{"compound": "vacant N site close to the coherent, pseudomorphic Al₀.₂₅Ga₀.₇₅N/GaN(0001) interface", "system": "interface 2: N-polar GaN(0001̄) against Al₀.₂₅Ga₀.₇₅N, site 3.6 Å into GaN with 4 Ga neighbours", "method": "TASK", "remark": "one site in one model; one charge is only metastable; the same calculation in HSE06 missed its lab check", "(+3/+1) charge transition level above the VBM of GaN [eV]": -0.03, "(+2/+1) charge transition level above the VBM of GaN [eV]": -0.13}
{"compound": "bare Ru(0001)", "system": "reaction Hf(NMe2)4 → Hf(NMe2)3* + NMe2* (Hf(NMe2)4 = tetrakis(dimethylamido)hafnium) at a full inhibitor layer of 1-hexyne (bound by BuCCH → C6H9* + ½ H2; 6.3 per nm²), less one molecule per cell,, 1.57 nm² cell, gas at 10 Pa", "method": "transition-state theory on rev-vdW-DF2//r²SCAN+rVV10", "remark": "not checked against measurements; from a constrained structure, not a true saddle; with estimated vibrations", "log10 of the first-order rate constant for reaction of the adsorbed species, in s⁻¹, at 250 °C": -50.0}
{"compound": "atomic hydrogen on the Ru/Si-terminated (110) face of CsCl-structured RuSi", "system": "periodic surface cell of 0.97 square nanometres", "method": "RPBE//rev-vdW-DF2", "remark": "not checked against measurements", "mean energy of formation per adsorbate from H₂(g) at 14.4 per nm² [eV]": -0.03, "mean energy of formation per adsorbate from H₂(g) at 16.5 per nm² [eV]": -0.02}
{"compound": "Cu–Xe pair (neutral atoms, isolated)", "system": "lowest-energy electronic state found", "method": "scalar-relativistic r²SCAN", "energy of the second-lowest electron configuration found relative to the lowest at r = 0.45 Å [eV]": 0.52, "energy of the second-lowest electron configuration found relative to the lowest at r = 0.5 Å [eV]": 0.76, "energy of the second-lowest electron configuration found relative to the lowest at r = 0.6 Å [eV]": 0.63, "energy of the second-lowest electron configuration found relative to the lowest at r = 0.7 Å [eV]": 0.19, "energy of the second-lowest electron configuration found relative to the lowest at r = 0.8 Å [eV]": 0.94}
{"compound": "amorphous HfO₂ with 6.7×10¹⁴ OH/cm²", "system": "tetrakis(dimethylamido)hafnium adsorbed on a full inhibitor layer of butylamine (bound by BuNH2 + OH* → C4H10N* + H2O; 4.2 per nm²), 1.19 nm² supercell, gas pressure 10 Pa", "method": "transition-state theory on r²SCAN+rVV10", "remark": "not checked against measurements; one patch of a glass that a learned potential made; with estimated vibrations", "log10 θ_eq of the intact molecule at 250 °C, neglecting reactions": -9.0}
{"compound": "ligand redistribution CuCl(g) + BH₃(g) → CuH(g) + BH₂Cl(g)", "method": "PW6B95-D3(BJ)//ωB97X-D3(BJ)", "remark": "not checked against measurements", "enthalpy change from reactants to products at 298 K [kJ/mol]": 17.4}
{"compound": "wurtzite aluminum nitride", "system": "Cd_Al defect, defect charge -1, conc. 1E20 cm-3, w/o free-carrier scattering, directional avg.", "method": "PBEsol (partly with r²SCAN force constants) + T-matrix and Boltzmann transport", "remark": "the same calculation in r2SCAN missed its lab check on dopants that give free carriers; the defect's scattering is probably a little low; from a small supercell, whose images affect the defect strongly", "lattice thermal conductivity κ_L at 300 K for a boundary mean free path of 20 nm [W/m·K]": 28.0, "lattice thermal conductivity κ_L at 300 K for a boundary mean free path of 100 nm [W/m·K]": 57.3, "lattice thermal conductivity κ_L at 300 K for a boundary mean free path of 1000 nm [W/m·K]": 86.2}
{"compound": "added hydrogen atom in amorphous Cu₅₀Zr₅₀", "system": "averaged over supercells, no ZPE correction", "method": "r2SCAN", "remark": "this method missed its lab check on diffusion barriers; for H in metallic glasses such barriers are mostly above the measured ones; a learned potential made the glass", "E_a for permeation from H₂(g) per atom [eV]": -0.34, "activation energy for diffusion [eV]": 0.61}